Calculations on Al on Hf's site next to W on Hf's site in monoclinic HfO2 [P21/c] (charge -1, spin 1, about C1 symmetry, nucleus: Hf with 7 O at 2.03 to 2.26 Å, 3.57 Å from the atom with the most spin) with PBEsol on HSE06 geometries yield a net spin within the atom's Voronoi cell of 0.006 electrons. With DD-PBE0 on r2SCAN geometries, we obtain for an interstitial Pt in fluorinated silica glass (SiOF) containing 7% F (mean over cells' lowest sites) (remark: not checked against measurements; the glass is a bond-switching model) a double donor level (2+/1+) above Ev of 3.53 eV, a donor level (1+/0) above Ev of 5.73 eV and an acceptor level (0/1−) above Ev of 7.94 eV. Calculations on an extra Mn atom in amorphous InGaZnO4 (charge +4, Fermi level at mid-gap, mean over cells' lowest sites) with r2SCAN+rVV10 on r2SCAN geometries (remark: not checked against measurements; a learned potential made the glass) yield a solution energy relative to bulk Mn of -3.79 eV and an incorporation energy relative to an isolated Mn atom of -7.25 eV. With DD-PBE0 on HSE06 geometries, we obtain for N on O's site next to a vacancy of Al in theta-Al2O3 [C2/m] (charge -2, spin 1, on the Al site with 4 O at a mean 1.77 Å and the O site with 3 Al at a mean 1.83 Å, about Cs symmetry, nucleus: Al with 4 O at 1.75 to 1.81 Å, 4.05 Å from the atom with the most spin) (remark: the isotropic part lacks core polarization) an isotropic ²⁷Al HFCC of 4.79 MHz and a ²⁷Al dipolar hyperfine coupling b (A∥ = a_iso + 2b) of 0.71 MHz. Calculations on a Hf_Y-Ge_Y pair in C-type Y₂O₃ (charge -2, on the Y site with 6 O at 2.28 Å and the Y site with 6 O at 2.25 to 2.33 Å) with r2SCAN meta-GGA yield a Bader effective charge of an individual O atom at a distance of 3.7 Å from the defect center of -1.45 e, a Bader effective charge of an individual O atom at a distance of 3.8 Å from the defect center of -1.42 e, a Bader effective charge of an individual O atom at a distance of 3.9 Å from the defect center of -1.43 e, a Bader effective charge of an individual Y atom at a distance of 3.9 Å from the defect center of 2.12 e, a Bader effective charge of an individual O atom at a distance of 4.0 Å from the defect center of -1.46 e and a Bader effective charge of an individual Y atom at a distance of 4.4 Å from the defect center of 2.21 e. Calculations on the band of the Si-O stretch of OH bonded to Si (mixed with the motion of the slab's own bonds; Si-O stretch of O bonded to Mo and Si; the lower in wavenumber of 2 such; 5 modes per cell) at the reacting site after the step O-H* + O-MoCl4* → (O)2MoCl3* + HCl (earlier: MoCl5 binds at O-H and loses Cl as HCl) on amorphous SiO₂ surface carrying 4.1 × 10¹⁴ OH/cm² (1.5 nm² cell) with rev-vdW-DF2 (remark: such values missed their lab check in r2SCAN+rVV10; one small patch, and a learned potential made the glass; another conformer than in r2SCAN+rVV10; the product may have lower forms) yield an intensity-weighted band center in the harmonic approximation of 947 cm^-1. Calculations on an In atom (with a share of the trapped electrons; neighbours O at 2.25, 2.26, 2.26 and 2.36 Å; nearest metal Zn at 3.04 Å; 1.9 Å from the defect) at an O vacancy with one H 2.6 Å away (charge -1; as H on metal; the missing O was bonded to 3 In; the metals nearest to the vacant site are In at 1.9 Å, In at 2.2 Å, In at 2.3 Å, In at 2.9 Å and Zn at 3.2 Å) in amorphous In-Ga-Zn oxide (In:Ga:Zn = 10:1:1) with LAK on r2SCAN geometries (remark: such values missed their lab check, which had only other elements; a learned potential made the glass; it may ionize in a larger cell; metals trap two of the electrons, and in HSE06 such forms are almost never as stable as charge +1) yield a C_Q (e²qQ/h) of ¹¹⁵In of -212 MHz and an EFG asymmetry parameter η of 0.76. Calculations on a Zn_Ga-C_O pair in monoclinic Ga₂O₃ (in its lowest form at each charge) with DD-r2SCAN (remark: not checked against measurements) yield a transition level (3+/0) above Ev of 3.51 eV, a d(ET − EV)/dp, +3/0 level of 0 meV/GPa and a pressure coefficient of EC − ε(+3/0) of 44 meV/GPa. Calculations on a Ga atom (bonded to 4 O at 1.82 to 1.86 Å) in amorphous indium-gallium oxide (2:1 In:Ga) (defect-free, quenched sample 8) with LAK on r2SCAN geometries (remark: such values missed their lab check; a learned potential made the glass) yield a ⁷¹Ga quadrupole coupling constant (C_Q) of 16.2 MHz. With transition-state theory on r2SCAN+rVV10, we obtain for a single Zn atom adsorbed on Mo(211) (remark: this method missed its lab check on barriers; the slab's magnetism may be an artefact; the prefactor is assumed, and may be tenfold off) a Γex per path for adatom exchange with a surface atom at 25 °C of 7.3e-17 s⁻¹, a Γex per path for adatom exchange with a surface atom at 100 °C of 3.9e-11 s⁻¹, a Γex per path for adatom exchange with a surface atom at 250 °C of 0.00013 s⁻¹ and a Γex per path for adatom exchange with a surface atom at 400 °C of 0.56 s⁻¹. With optB86b-vdW, we obtain for a parallel bilayer of GaSe-type AlS on HfS2 midway between AbC AbbA and AbC BccB stacking (sites lettered from the bottom, anions in capitals, strained to a common lattice) (remark: not checked against measurements) an energy relative to AbC AbbA stacking of 19.43 meV per unit cell, a d_int (distance between the layers' facing atomic planes) of 3.181 Å and an electrostatic potential offset between vacuum plateaus (top minus bottom) of 69.8 mV. With r2SCAN ΔSCF on r2SCAN+rVV10 geometries, we obtain for a C atom (bonded to 3 H and C) of intact adsorbed EtCOOH on hydroxyl-covered anatase TiO₂(001) with a terminal OH density of 4.7 × 10¹⁴ cm⁻² (coverage 0.78 per nm²) (remark: the real surface's full reconstruction is left out) a BE(C 1s) relative to E_vac of the surface prior to adsorption (single-line experimental calibration) of 290.36 eV. With HSE06 hybrid DFT, we obtain for interstitial molecular N₂ in amorphous gallium zinc oxide (Ga:Zn = 1:5) (mean over sites beside voids) (remark: a learned potential made the glass; not checked against measurements; a lower hop is often missed; one hop doesn't show how mobile it is) a minimum activation energy for a single N₂ diffusion jump in the 0 charge state of 1.52 eV. Calculations on Li on Al's site next to Zn on Al's site in wurtzite AlN [P63mc] (charge -1, spin 1, about Cs symmetry, nucleus: N with 3 Al at 1.90 to 1.91 Å and 1 Li at 2.23 Å, with the most spin) with HSE06 hybrid DFT yield a nitrogen-14 hyperfine interaction tensor eigenvalue closest to zero of -7.53 MHz, a ¹⁴N A-tensor eigenvalue of intermediate magnitude of -7.63 MHz, a principal ¹⁴N hyperfine coupling constant of largest magnitude of 45.8 MHz and a part of the ¹⁴N hyperfine constant a_iso due to core-electron spin polarization of -17.5 MHz. Calculations on the one-electron reduction of aqueous [WO₂Cl₂(OH)(H₂O)]⁻ to [WOCl₂(OH)₃]²⁻ with ωB97M-V/SMD//B3LYP-D4 with 12 explicit outer waters (remark: the method's mean absolute error on like measurements is 0.19 V) yield a standard reduction potential vs. SHE of -0.50 V. With transition-state theory on rev-vdW-DF2//r2SCAN+rVV10, we obtain for the reaction SiH2Cl* → SiHCl* + H* (decomposition of an adsorbed fragment; the group's H moves to a surface Si atom that is three or more bonds from its site, and its Si atom bonds to a surface Ge atom that is two bonds from its site) at the two atoms of one dimer (Si-SiH2Cl and Si-Cl) on otherwise clean Si(001)-2×1 with one Ge atom substituted at the nearest equivalent top-layer site that is not bonded to the site (2.36 nm² cell) (remark: r2SCAN+rVV10 missed its lab check on barriers; a bare dimer is flat rather than buckled in some state; a spin crossing wasn't calculated; a structure isn't fully relaxed; the reference surface relaxed to a lower form) a common logarithm of the reaction rate constant over the barrier (s⁻¹) at T = 400 °C of 5.1, a common logarithm of the reaction rate constant over the barrier (s⁻¹) at T = 600 °C of 6.9, a common logarithm of the reaction rate constant over the barrier (s⁻¹) at T = 800 °C of 8.0 and a common logarithm of the reaction rate constant over the barrier (s⁻¹) at T = 1000 °C of 8.8. Calculations on free-standing monolayer h-BN with a four-atom hole (one N and its three neighbours) whose 6 rim atoms are O-substituted, plus one adsorbed Pb atom (where it lands, in a periodic sheet of 68 atoms) with HSE06+rVV10 on r2SCAN+rVV10 geometries yield a highest occupied molecular orbital (HOMO) energy with respect to the vacuum on the atom's side of the sheet of -3.72 eV and a bottom empty electronic level, measured from the vacuum level on the side where the atom sits of -2.14 eV. With binary-encounter-Bethe (BEB) theory on G0W0 levels//ωB97X-D3(BJ), we obtain for gaseous HOCH2CH2OH (name: ethylene glycol) (remark: this method missed its lab check) a maximum total ionisation cross section by electron impact of 9.43 Å². Calculations on Os on Ta's site at the 1/2⟨111⟩ edge dislocation in cubic Ta [Im-3m, no. 229] (Burgers vector 1/2⟨111⟩, line along ⟨112⟩, glide plane (110), one defect per 8.0 Å of line) with r2SCAN on PBEsol geometries (remark: this method missed its lab check) yield a binding energy to the dislocation (positive = attractive) of 0.11 eV. With r2SCAN+rVV10, we obtain for wurtzite ZnO with Cd on 8.33% of the cation sites ((0001) film at -3% biaxial strain, one quasi-random Zn44Cd4O48 cell) (remark: not checked against measurements) a lattice constant a of 3.159 Å and a lattice constant c of 5.400 Å. Calculations on gaseous NiMe2(cod) (name: (1,5-cyclooctadiene)dimethylnickel) with ωB97M-V//ωB97X-D3(BJ) yield a change in cation energy upon geometry optimization from the neutral structure (cation rearranges) of -1.88 eV. With DFT-LDA, we obtain for anatase TiO2 with 3 Sb for Ti and 1 Li for Ti in 16 formula units (lowest arrangement found, stress-free) (remark: the same calculation in r2SCAN+rVV10 missed its lab check; the rutile cell can't hold a distortion that may lower it; these methods wrongly put other TiO2 phases below rutile) an energy relative to rutile of 48.5 meV per formula unit. Calculations on Fe_Be in wurtzite BeO (with the pure elements as reservoirs) with r2SCAN with HSE06 band edges (remark: not checked against measurements) yield a formation energy with the Fermi level at midgap of 5.20 eV and a preferred defect charge q with the electron chemical potential at mid-gap of 0.00 e. Calculations on O_i in a-InGaZnO₄ (at a site where it rests at charge 0 as a peroxide ion, with O bonded to Ga at 1.88 Å, Zn at 2.07 Å, and O bonded to Zn at 2.00 Å, Zn at 2.22 Å) with r2SCAN meta-GGA (remark: a learned potential made the glass; not checked against measurements, and a related check on crystals missed; a single hole may be bound too weakly; one site in one model; includes a lasting rearrangement of the glass; a lower form of another sort isn't counted) yield an acceptor level (0/1−) below Ec of 0.88 eV, an acceptor level (0/1−) above Ev of 0.56 eV and a double acceptor level (1−/2−) above Ev of 0.29 eV. With HSE06 hybrid DFT, we obtain for Fe_Zn in cubic ZnSe (in its lowest form at each charge) (remark: a doubtful electronic state; not checked against measurements) a ΔEf (q = 0) at a hydrostatic volume change ΔV/V0 = -1.5% of 11 meV, a ΔEf (q = 0) at a hydrostatic volume change ΔV/V0 = +1.5% of -11 meV, a change in defect formation energy at -2% biaxial strain in the (001) plane for charge state 0 of -5 meV, a formation energy relative to the unstrained crystal at -1% strain under [110] uniaxial stress, defect charge 0 of -1 meV and a formation energy relative to the unstrained crystal at +1% strain under [110] uniaxial stress, defect charge 0 of 0 meV. Calculations on a recoiling Ga atom in GaP [F-43m] (bonded to 4 P, 144-atom cell at 0 K, kicked along [0.34 0.92 -1], 49° from pointing at a bonded neighbour, on a line that passes 1.0 Å from the Ga atom 3.7 Å ahead) with r2SCAN molecular dynamics (remark: not checked against measurements) yield a displacement threshold energy Ed for creating a stable defect of any kind of 11.4 eV and a displacement threshold Td for generating any Frenkel pair of 11.4 eV. Calculations on an O vacancy (charge +1; spin moment 1 μB; 3.0 Å into the amorphous Al2O3 from the interface at the Ga face (0001) of Al0.25Ga0.75N; nearest its centre are Al at 2.0 Å, Al at 2.2 Å and O at 2.2 Å) in a stack of Al2O3 on Al0.25Ga0.75N(0001) with PBEsol on HSE06 geometries (remark: atoms' shifts narrowly missed their lab check; one small model of the interface; the glass has partly ordered) yield an initial-state Al 2p binding energy shift due to the defect, for a single atom 2.6 Å from the defect centre of 0.56 eV, an initial-state O 1s binding energy shift due to the defect, for a single atom 2.6 Å from the defect centre of 0.68 eV, a defect-induced O 1s core-level binding energy shift (initial-state approximation, mean of 2 atoms at 2.8 Å from the defect centre, lower-valued of 2 groups there) of 0.54 eV, an initial-state O 1s core-electron binding energy shift (ΔCEBE) induced by the defect on one atom lying 2.8 Å from its centre, the higher in value of 2 classes at that radius of 0.59 eV, an initial-state O 1s core-level shift (CLS) in binding energy due to the defect for a single atom at 2.9 Å from its centre (lower in value of 2 inequivalent sites there) of 0.41 eV and an initial-state O 1s core-electron binding energy shift (ΔCEBE) induced by the defect on one atom lying 2.9 Å from its centre, the higher in value of 2 classes at that radius of 0.47 eV. With ωB97M-V/SMD//B3LYP-D4, we obtain for the breaking of the Si-Ge bond in a cluster model of SiGe, SiH₂(GeH₃)-GeH₃, on reaction with HF₂⁻ in the aqueous phase (no further explicit waters, etchant at 1 mol/L, associative path) (remark: this method missed its lab check; the change with temperature is unreliable; with so few waters the barrier may be far off; ωB97M-V's barriers for Ge and SiGe are far above those from measured etch rates) a ΔG‡(80 °C, largest rise from reactants or any earlier minimum) of 68.1 kJ mol⁻¹ and a per-bond log10 TST rate (rate in s⁻¹) for 1 M etchant at T = 80 °C of 2.8. With r2SCAN with semicore states, we obtain for an O atom (bonded to 3 In and 1 Zn at 2.04 to 2.22 Å) in amorphous In-Ga-Zn-O (In:Ga:Zn = 3:2:1) (defect-free, quenched sample 7) (remark: such values missed their lab check; a learned potential made the glass) a ¹⁷O quadrupole coupling constant (C_Q) of 3.47 MHz. With PBEsol on r2SCAN geometries, we obtain for amorphous Cu₅₀Zr₅₀ with one Cu atom replaced by Ga (mean over sites) (remark: not checked against measurements; a learned potential made the glass; some hops end in hardly any well; only 1 site gave a value; sites were chosen for an easy hop of the host's atom) a migration barrier into a neighboring Cu vacancy of 0.34 eV. With ωB97M-V/SMD//B3LYP-D4, we obtain for aqueous-phase Si–N bond scission by F⁻/NH₄⁺ in the SiN_x model cluster Si(NH₂)(OH)₂-N(SiH₃)₂ (3 further explicit waters, etchant at 1 mol/L, its parts already together, an alternative to the lowest path found, associative path) (remark: this method missed its lab check; ωB97M-V's Si-N barriers are far below those from measured etch rates) a ΔG‡(25 °C, largest rise from reactants or any earlier minimum) of 60.8 kJ mol⁻¹. With optB88-vdW//rev-vdW-DF2, we obtain for the reaction Ir(MeCp)(chd)* → Ir(chd)* + (MeCp)* on Ir(211) (chd: 1,3-cyclohexadiene) (remark: the same calculation in rev-vdW-DF2 missed its lab check; an adsorbate's ring lies on the surface, and has nearly left its metal) an intrinsic activation energy of the surface step, from the adsorbed reactant of 0.89 eV.